Simulation summary

Task: estimate the DFT (PBEsol) result for RhNiCuZn (F-43m).
Answer: mean density of states in a window of roughly ±0.4 eV centred on E$_{F}$ 1.309 states/eV per atom

Task: estimate the r2SCAN meta-GGA result for Ni$_\text{Pt}^{0}$ in NiPtCoFe (I$\bar{4}$m2) (32-atom simulation cell).
Answer: mean density of states in a window of roughly ±0.4 eV centred on E$_{F}$ 0.719 states/eV per atom, spin polarization around the Fermi energy -61.07 %, total spin magnetic moment of the cell 48.2 Bohr magnetons and largest local spin magnetic moment μ$_{spin}$ 3.183 Bohr magnetons

Task: estimate the DFT (PBEsol) result for Pd$_{2}$CoFeAsP (I2$_{1}$2$_{1}$2$_{1}$).
Answer: mean density of states in a window of roughly ±0.4 eV centred on E$_{F}$ 0.766 states/eV per atom, arithmetic mean of the Voigt and Reuss shear moduli 51.41 GPa, modulus of elasticity (Hill average) 141.8 GPa, highest Gamma-point phonon wavenumber of the calculated cell 432.3 cm-1, mixing energy relative to FeCoPd$_{2}$P$_{2}$ and FeCoPd$_{2}$As$_{2}$ in the P$\bar{4}$m2 structure 10.24 meV atom⁻¹ and isotropic Poisson ratio (VRH) 0.379

Task: estimate the DFT (PBEsol) result for Sc6C2PSe3 (P-1).
Answer: mean density of states in a window of roughly ±0.4 eV centred on E$_{F}$ 0.226 states/eV per atom

Task: estimate the HSE06 hybrid DFT result for MgCuO2 (Cmme, orthorhombic) (remark: doubtful: the cells may differ in a second way, such as a distortion that only some of them made, so their differences needn't come from the stated change).
Answer: mean density of states in a window of roughly ±0.4 eV centred on E$_{F}$ 0.170 states/eV per atom

Task: estimate the r2SCAN meta-GGA result for V$_\text{Cu}^{0}$ (site 2 of 3) in Cu$_{5}$Au (Cmmm) (36-atom simulation cell).
Answer: mean density of states in a window of roughly ±0.4 eV centred on E$_{F}$ 0.284 states/eV per atom

Task: estimate the r2SCAN+SOC result for V$_{3}$B$_{2}$ (P4/mbm).
Answer: mean density of states in a window of roughly ±0.4 eV centred on E$_{F}$ 0.368 states/eV per atom

Task: estimate the r2SCAN meta-GGA result for a neutral Nb-on-Zn antisite (site 2 of 3) in Hf4NbZn5 (P4/mmm) (40-atom cell).
Answer: mean density of states in a window of roughly ±0.4 eV centred on E$_{F}$ 0.475 states/eV per atom